Crystal, Symmetry, System, Method, Remark, Density of states within about 0.4 eV of the Fermi level [states/eV per atom]
trigonal HfZr₃CN₃, "P3m1, No. 156", -, r²SCAN, -, 0.248
pyrite-type PtSb2, Pa-3, "Bi substituting for Sb, 6.25% Bi", AM05, -, 0.196
hexagonal W₂MoC₃, "P6̄m2, No. 187", "P_C defect (next to 3 Mo and 3 W), P doping level: 16.7%", GGA-PBE, -, 0.228
orthorhombic Cu₆AlSn, "Pmm2, No. 25", "neutral V_Al defect, 32-site supercell", GGA-PBEsol, -, 0.313
ZrPt2Se3Te3, Cm, "In substituting for Pt (6-fold site), 25% In", vdW-DF2, -, 0.358
monoclinic Y₂Al₃SnSi, "Cm, No. 8", "As_Sn defect, 1 out of 4", r²SCAN, -, 0.270
orthorhombic ZrW₂TiSi₄, "Pmm2, No. 25", "Bi_Si defect (next to 6 Si, 1 Ti, 3 W and 2 Zr), 1 out of 16", GGA-PBE, -, 0.582
zinc-blende SnGe, -, -, PBE+D3(BJ), doubtful, 0.064
trigonal TiPtSe₄, "P3̄m1, No. 164", "Sb_Pt defect, 1 out of 6", GFN1-xTB (tight binding), doubtful: it relaxed to a cell whose proportions differ from the given one's by over 8%, 0.886
TiMoSe4, P-6m2, "Al substituting for Mo, 1 in 4", r2SCAN+rVV10, -, 0.515
HfTa4NbC6, P2/m, "B substituting for C (site 1 of 4), 1 in 12", vdW-DF, -, 0.306
δ′-NbN, "P6₃/mmc, No. 194", "neutral V_Nb defect, 36-site supercell", GGA-PBEsol, -, 0.264